First-principles data

## MnLaSO6 (space group C2/c, #15)
PBE+U results
V/N: 12 Å³ per atom